PBEsol on r2SCAN geometries predicts that magnesium impurity atoms dissolved in TiC [Fm-3m] (chemical potentials bounded by the elemental phases or spontaneous vacancy formation, competing compounds not considered) (remark: not checked against measurements) has a Ti-rich equilibrium activation enthalpy of interstitial diffusion, with its most stable site as the zero of energy of 6.15 eV and a C-rich equilibrium activation enthalpy of interstitial diffusion, with its most stable site as the zero of energy of 6.82 eV. DFT-r2SCAN predicts that zinc impurity atoms dissolved in Ti5Si3 [P6_3/mcm] (chemical potentials bounded by the elemental phases or spontaneous vacancy formation, competing compounds not considered) (remark: not checked against measurements) has a Ti-rich equilibrium activation enthalpy of interstitial diffusion, with its most stable site as the zero of energy of 2.63 eV and a Si-rich equilibrium activation enthalpy of interstitial diffusion, with its most stable site as the zero of energy of 1.76 eV. RPBE on r2SCAN geometries predicts that copper impurity atoms dissolved in HfB2 [P6/mmm] (chemical potentials bounded by the elemental phases or spontaneous vacancy formation, competing compounds not considered) (remark: not checked against measurements; may not be converged with the cell's size; this route is in doubt) has a Hf-rich equilibrium activation enthalpy of interstitial diffusion, with its most stable site as the zero of energy of 8.88 eV and a B-rich equilibrium activation enthalpy of interstitial diffusion, with its most stable site as the zero of energy of 8.28 eV. RPBE on r2SCAN geometries gives nickel impurity atoms dissolved in Ti2N [P4_2/mnm] (chemical potentials bounded by the elemental phases or spontaneous vacancy formation, competing compounds not considered) (remark: not checked against measurements) a Ti-rich equilibrium activation enthalpy of interstitial diffusion, with its most stable site as the zero of energy of 1.10 eV and a N-rich equilibrium activation enthalpy of interstitial diffusion, with its most stable site as the zero of energy of 2.36 eV. optB86b-vdW on r2SCAN geometries gives dissolved Mo in Ta2C [P-3m1] (rich limits set by the pure elements or spontaneous vacancies, ignoring other compounds) (remark: not checked against measurements) a Ta-rich equilibrium activation enthalpy of interstitial diffusion, with its most stable site as the zero of energy of 9.14 eV and a C-rich equilibrium activation enthalpy of interstitial diffusion, with its most stable site as the zero of energy of 10.13 eV. optB86b-vdW on r2SCAN geometries gives platinum impurity atoms dissolved in TiSi2 [Fddd] (chemical potentials bounded by the elemental phases or spontaneous vacancy formation, competing compounds not considered) (remark: not checked against measurements) a Ti-rich equilibrium activation enthalpy of interstitial diffusion, with its most stable site as the zero of energy of 2.83 eV and a Si-rich equilibrium activation enthalpy of interstitial diffusion, with its most stable site as the zero of energy of 3.10 eV. optB86b-vdW on r2SCAN geometries predicts that ruthenium impurity atoms dissolved in NbC [Fm-3m] (chemical potentials bounded by the elemental phases or spontaneous vacancy formation, competing compounds not considered) (remark: not checked against measurements; this route is in doubt) has a Nb-rich equilibrium activation enthalpy of interstitial diffusion, with its most stable site as the zero of energy of 6.82 eV and a C-rich equilibrium activation enthalpy of interstitial diffusion, with its most stable site as the zero of energy of 6.94 eV. DFT-r2SCAN predicts that dissolved Zn in WN [Pm-3m] (rich limits set by the pure elements or spontaneous vacancies, ignoring other compounds) (remark: not checked against measurements) has a W-rich equilibrium activation enthalpy of interstitial diffusion, with its most stable site as the zero of energy of 5.31 eV and a N-rich equilibrium activation enthalpy of interstitial diffusion, with its most stable site as the zero of energy of 5.31 eV. DFT-r2SCAN gives lithium impurity atoms dissolved in ZrN [Fm-3m] (chemical potentials bounded by the elemental phases or spontaneous vacancy formation, competing compounds not considered) (remark: not checked against measurements) a Zr-rich equilibrium activation enthalpy of interstitial diffusion, with its most stable site as the zero of energy of 4.90 eV and a N-rich equilibrium activation enthalpy of interstitial diffusion, with its most stable site as the zero of energy of 7.12 eV. DFT-r2SCAN gives dissolved Mn in WC [P-6m2] (rich limits set by the pure elements or spontaneous vacancies, ignoring other compounds) (remark: not checked against measurements) a W-rich equilibrium activation enthalpy of interstitial diffusion, with its most stable site as the zero of energy of 8.43 eV and a C-rich equilibrium activation enthalpy of interstitial diffusion, with its most stable site as the zero of energy of 8.89 eV. DFT-r2SCAN gives dissolved Ti in HfN [Fm-3m] (rich limits set by the pure elements or spontaneous vacancies, ignoring other compounds) (remark: not checked against measurements) a Hf-rich equilibrium activation enthalpy of interstitial diffusion, with its most stable site as the zero of energy of 10.53 eV and a N-rich equilibrium activation enthalpy of interstitial diffusion, with its most stable site as the zero of energy of 11.42 eV. optB86b-vdW on r2SCAN geometries gives platinum impurity atoms dissolved in TiN [Fm-3m] (chemical potentials bounded by the elemental phases or spontaneous vacancy formation, competing compounds not considered) (remark: not checked against measurements) a Ti-rich equilibrium activation enthalpy of interstitial diffusion, with its most stable site as the zero of energy of 7.48 eV and a N-rich equilibrium activation enthalpy of interstitial diffusion, with its most stable site as the zero of energy of 7.47 eV. PBEsol on r2SCAN geometries gives cobalt impurity atoms dissolved in Ti [P6_3/mmc] (remark: the same calculation in r2SCAN missed its lab check; this route is in doubt) an activation energy for interstitial diffusion at equilibrium, referenced to the most stable site of 0.77 eV. PBEsol on r2SCAN geometries predicts that silver impurity atoms dissolved in WSi2 [I4/mmm] (chemical potentials bounded by the elemental phases or spontaneous vacancy formation, competing compounds not considered) (remark: not checked against measurements; may not be converged with the cell's size; this route is in doubt) has a W-rich equilibrium activation enthalpy of interstitial diffusion, with its most stable site as the zero of energy of 7.67 eV and a Si-rich equilibrium activation enthalpy of interstitial diffusion, with its most stable site as the zero of energy of 7.26 eV. PBEsol on r2SCAN geometries predicts that copper impurity atoms dissolved in Mo2C [Pbcn] (chemical potentials bounded by the elemental phases or spontaneous vacancy formation, competing compounds not considered) (remark: not checked against measurements) has a Mo-rich equilibrium activation enthalpy of interstitial diffusion, with its most stable site as the zero of energy of 3.67 eV and a C-rich equilibrium activation enthalpy of interstitial diffusion, with its most stable site as the zero of energy of 3.97 eV. PBEsol on r2SCAN geometries predicts that dissolved Al in CoSi2 [Fm-3m] (rich limits set by the pure elements or spontaneous vacancies, ignoring other compounds) (remark: not checked against measurements) has a Co-rich equilibrium activation enthalpy of interstitial diffusion, with its most stable site as the zero of energy of 4.32 eV and a Si-rich equilibrium activation enthalpy of interstitial diffusion, with its most stable site as the zero of energy of 3.45 eV. PBEsol on r2SCAN geometries gives nickel impurity atoms dissolved in TiB2 [P6/mmm] (chemical potentials bounded by the elemental phases or spontaneous vacancy formation, competing compounds not considered) (remark: not checked against measurements; may not be converged with the cell's size; this route is in doubt) a Ti-rich equilibrium activation enthalpy of interstitial diffusion, with its most stable site as the zero of energy of 5.94 eV and a B-rich equilibrium activation enthalpy of interstitial diffusion, with its most stable site as the zero of energy of 6.01 eV. optB86b-vdW on r2SCAN geometries gives nickel impurity atoms dissolved in Ta [Im-3m] (remark: the same calculation in r2SCAN missed its lab check) an activation energy for interstitial diffusion at equilibrium, referenced to the most stable site of 2.61 eV.